{"formula": "Sc5PtIn4", "sg": "P4/mmm", "xc": "r²SCAN", "average volume of scandium atoms by Bader partitioning [Å3]": 13.0, "average volume of platinum atoms by Bader partitioning [Å3]": 26.7, "average volume of indium atoms by Bader partitioning [Å3]": 30.9}
{"formula": "monoclinic Ba5P", "sg": "#12", "xc": "r²SCAN", "average volume of barium atoms by Bader partitioning [Å3]": 55.2, "average volume of phosphorus atoms by Bader partitioning [Å3]": 42.0}
{"formula": "monoclinic BaAsS2", "sg": "#14", "xc": "r2SCAN+rVV10", "average volume of barium atoms by Bader partitioning [Å3]": 27.1, "average volume of arsenic atoms by Bader partitioning [Å3]": 21.8, "average volume of sulfur atoms by Bader partitioning [Å3]": 30.8}
{"formula": "orthorhombic lanthanum metaphosphate", "sg": "#20", "xc": "r²SCAN", "average volume of lanthanum atoms by Bader partitioning [Å3]": 18.2, "average volume of phosphorus atoms by Bader partitioning [Å3]": 2.9, "average volume of oxygen atoms by Bader partitioning [Å3]": 16.7}
{"formula": "monoclinic La3Al4Sn2", "sg": "#12", "xc": "r²SCAN", "average volume of lanthanum atoms by Bader partitioning [Å3]": 25.2, "average volume of aluminum atoms by Bader partitioning [Å3]": 19.2, "average volume of tin atoms by Bader partitioning [Å3]": 38.5}
{"formula": "Hf2Zr4In3N3", "sg": "C2/c", "xc": "r²SCAN", "average volume of hafnium atoms by Bader partitioning [Å3]": 14.9, "average volume of zirconium atoms by Bader partitioning [Å3]": 14.8, "average volume of indium atoms by Bader partitioning [Å3]": 26.8, "average volume of nitrogen atoms by Bader partitioning [Å3]": 12.4}
{"formula": "orthorhombic Ti9Ta4Al11", "sg": "#65", "xc": "r²SCAN", "average volume of titanium atoms by Bader partitioning [Å3]": 12.9, "average volume of tantalum atoms by Bader partitioning [Å3]": 21.0, "average volume of aluminum atoms by Bader partitioning [Å3]": 17.7}
{"formula": "triclinic C12H9CdCl2N3", "sg": "#2", "xc": "r2SCAN+rVV10", "average volume of cadmium atoms by Bader partitioning [Å3]": 17.0, "average volume of carbon atoms by Bader partitioning [Å3]": 9.8, "average volume of nitrogen atoms by Bader partitioning [Å3]": 13.4, "average volume of hydrogen atoms by Bader partitioning [Å3]": 5.8, "average volume of chlorine atoms by Bader partitioning [Å3]": 32.4}
{"formula": "tetragonal Sr2Au4SnGe3", "sg": "#115", "xc": "r²SCAN", "average volume of strontium atoms by Bader partitioning [Å3]": 19.1, "average volume of gold atoms by Bader partitioning [Å3]": 25.9, "average volume of tin atoms by Bader partitioning [Å3]": 23.0, "average volume of germanium atoms by Bader partitioning [Å3]": 19.6}
{"formula": "cubic Cs2KSmCl6", "sg": "#225", "xc": "r2SCAN+rVV10", "average volume of cesium atoms by Bader partitioning [Å3]": 43.3, "average volume of potassium atoms by Bader partitioning [Å3]": 18.7, "average volume of samarium atoms by Bader partitioning [Å3]": 16.7, "average volume of chlorine atoms by Bader partitioning [Å3]": 37.4}
{"formula": "orthorhombic Ba4FeIr2O10", "sg": "#36", "xc": "r2SCAN+U", "average volume of barium atoms by Bader partitioning [Å3]": 22.8, "average volume of iron atoms by Bader partitioning [Å3]": 7.8, "average volume of iridium atoms by Bader partitioning [Å3]": 11.3, "average volume of oxygen atoms by Bader partitioning [Å3]": 13.2}
{"formula": "tetragonal BaGa4Ge3", "sg": "#123", "xc": "r²SCAN", "average volume of barium atoms by Bader partitioning [Å3]": 26.1, "average volume of gallium atoms by Bader partitioning [Å3]": 19.5, "average volume of germanium atoms by Bader partitioning [Å3]": 23.5}
{"formula": "CsOsO3N", "sg": "Pnma", "xc": "r²SCAN", "average volume of cesium atoms by Bader partitioning [Å3]": 35.0, "average volume of osmium atoms by Bader partitioning [Å3]": 13.3, "average volume of oxygen atoms by Bader partitioning [Å3]": 18.5, "average volume of nitrogen atoms by Bader partitioning [Å3]": 19.9}
{"formula": "trigonal AgTe2O6", "sg": "#162", "xc": "r²SCAN", "average volume of silver atoms by Bader partitioning [Å3]": 19.6, "average volume of tellurium atoms by Bader partitioning [Å3]": 10.4, "average volume of oxygen atoms by Bader partitioning [Å3]": 14.6}
{"formula": "tetragonal Ca5Zn2Al", "sg": "#140", "xc": "r²SCAN", "average volume of calcium atoms by Bader partitioning [Å3]": 18.1, "average volume of zinc atoms by Bader partitioning [Å3]": 40.6, "average volume of aluminum atoms by Bader partitioning [Å3]": 67.0}
{"formula": "orthorhombic Zr2Ni2Cu", "sg": "#71", "xc": "r²SCAN", "average volume of zirconium atoms by Bader partitioning [Å3]": 14.8, "average volume of nickel atoms by Bader partitioning [Å3]": 16.2, "average volume of copper atoms by Bader partitioning [Å3]": 15.2}
{"formula": "BaAuSn4", "sg": "Cmcm", "xc": "r²SCAN", "average volume of barium atoms by Bader partitioning [Å3]": 27.7, "average volume of gold atoms by Bader partitioning [Å3]": 26.0, "average volume of tin atoms by Bader partitioning [Å3]": 29.9}
{"formula": "tetragonal K4Cu3F10", "sg": "#139", "xc": "r2SCAN+U", "average volume of potassium atoms by Bader partitioning [Å3]": 18.2, "average volume of copper atoms by Bader partitioning [Å3]": 8.5, "average volume of fluorine atoms by Bader partitioning [Å3]": 13.8}
{"formula": "orthorhombic Mg3Rh13", "sg": "#38", "xc": "r²SCAN", "average volume of magnesium atoms by Bader partitioning [Å3]": 5.2, "average volume of rhodium atoms by Bader partitioning [Å3]": 16.2}
{"formula": "triclinic RbGePo3", "sg": "#2", "xc": "r2SCAN+rVV10", "average volume of rubidium atoms by Bader partitioning [Å3]": 30.3, "average volume of germanium atoms by Bader partitioning [Å3]": 22.5, "average volume of polonium atoms by Bader partitioning [Å3]": 47.3}
{"formula": "triclinic Au5In4Al", "sg": "#1", "xc": "r²SCAN", "average volume of gold atoms by Bader partitioning [Å3]": 23.9, "average volume of indium atoms by Bader partitioning [Å3]": 21.0, "average volume of aluminum atoms by Bader partitioning [Å3]": 7.3}
{"formula": "orthorhombic MgPdGa2", "sg": "#63", "xc": "r²SCAN", "average volume of magnesium atoms by Bader partitioning [Å3]": 6.5, "average volume of palladium atoms by Bader partitioning [Å3]": 23.9, "average volume of gallium atoms by Bader partitioning [Å3]": 18.6}
{"formula": "trigonal Ag2(PF6)F2", "sg": "#164", "xc": "r²SCAN", "average volume of silver atoms by Bader partitioning [Å3]": 20.2, "average volume of phosphorus atoms by Bader partitioning [Å3]": 2.1, "average volume of fluorine atoms by Bader partitioning [Å3]": 13.9}
{"formula": "Y5BiTe5", "sg": "C2/m", "xc": "r2SCAN+rVV10", "average volume of yttrium atoms by Bader partitioning [Å3]": 16.9, "average volume of bismuth atoms by Bader partitioning [Å3]": 43.1, "average volume of tellurium atoms by Bader partitioning [Å3]": 44.1}
{"formula": "Cu3PSe3S", "sg": "Cm", "xc": "r²SCAN", "average volume of copper atoms by Bader partitioning [Å3]": 14.5, "average volume of phosphorus atoms by Bader partitioning [Å3]": 15.2, "average volume of selenium atoms by Bader partitioning [Å3]": 25.3, "average volume of sulfur atoms by Bader partitioning [Å3]": 21.9}
{"formula": "Ca4Pd3Ag", "sg": "P4/mmm", "xc": "r²SCAN", "average volume of calcium atoms by Bader partitioning [Å3]": 13.9, "average volume of palladium atoms by Bader partitioning [Å3]": 31.0, "average volume of silver atoms by Bader partitioning [Å3]": 30.2}
{"formula": "orthorhombic Sc5Zr5Sn6", "sg": "#38", "xc": "r²SCAN", "average volume of scandium atoms by Bader partitioning [Å3]": 12.4, "average volume of zirconium atoms by Bader partitioning [Å3]": 20.5, "average volume of tin atoms by Bader partitioning [Å3]": 33.2}
{"formula": "tetragonal AgIn2Ga", "sg": "#123", "xc": "r²SCAN", "average volume of silver atoms by Bader partitioning [Å3]": 20.2, "average volume of indium atoms by Bader partitioning [Å3]": 21.9, "average volume of gallium atoms by Bader partitioning [Å3]": 20.8}
{"formula": "tetragonal TiNbCu2Si4", "sg": "#99", "xc": "r²SCAN", "average volume of titanium atoms by Bader partitioning [Å3]": 9.8, "average volume of niobium atoms by Bader partitioning [Å3]": 14.0, "average volume of copper atoms by Bader partitioning [Å3]": 11.9, "average volume of silicon atoms by Bader partitioning [Å3]": 15.7}
{"formula": "tetragonal Bi2ZnMnO6", "sg": "#99", "xc": "r2SCAN+U", "average volume of bismuth atoms by Bader partitioning [Å3]": 18.5, "average volume of zinc atoms by Bader partitioning [Å3]": 9.3, "average volume of manganese atoms by Bader partitioning [Å3]": 7.3, "average volume of oxygen atoms by Bader partitioning [Å3]": 12.4}
{"formula": "InCrVCl6", "sg": "P312", "xc": "r2SCAN+U+rVV10", "average volume of indium atoms by Bader partitioning [Å3]": 31.1, "average volume of chromium atoms by Bader partitioning [Å3]": 9.2, "average volume of vanadium atoms by Bader partitioning [Å3]": 11.2, "average volume of chlorine atoms by Bader partitioning [Å3]": 29.4}
{"formula": "C7H7AgO3S", "sg": "P21/c", "xc": "r2SCAN+rVV10", "average volume of silver atoms by Bader partitioning [Å3]": 18.3, "average volume of hydrogen atoms by Bader partitioning [Å3]": 6.7, "average volume of carbon atoms by Bader partitioning [Å3]": 10.7, "average volume of oxygen atoms by Bader partitioning [Å3]": 14.5, "average volume of sulfur atoms by Bader partitioning [Å3]": 5.1}